DFT results

compound & system & functional & remark & difference of the Hf 4f binding energy from that of gaseous HfF4 (the solid's counted from the Fermi level, and the gas's from the vacuum level) [eV] \\
\hline
TiN(001)/m-HfO$_2$(010)/TiN(001) stack with 3.7 extra O atoms per nm² & Hf atom (bonded to 5 O at 1.94 to 2.14 Å; 2.0 Å from the defect's centre; 3.2 Å into the monoclinic HfO2(010) from the electrode's outer plane) at an O vacancy (2.0 Å into the monoclinic HfO2(010) from the electrode's outer plane) in a stack & PBEsol ΔSCF on r²SCAN geometries & atoms' shifts narrowly missed their lab check; one small model of the interface; includes a wider rearrangement of the stack; atoms move off their sites; the defect has rebonded away from its first site; the oxide's binding energies are probably too high & -8.59 \\